{"compound": "(101) surface of α-cristobalite SiO2 with 4.9 Q³ silanols/nm²", "system": "band of the symmetric N-H stretch of NH2 bonded to Hf (one mode per cell) at the reacting site after the step O-HfBr3* + NH3 → O-HfBr2(NH2)* + HBr (earlier: HfBr4 binds at O-H and loses Br as HBr), cell covering 1.6 square nanometres", "method": "rev-vdW-DF2", "remark": "such values missed their lab check in r2SCAN+rVV10; the product may have lower forms", "harmonic frequency [1/cm]": 3376}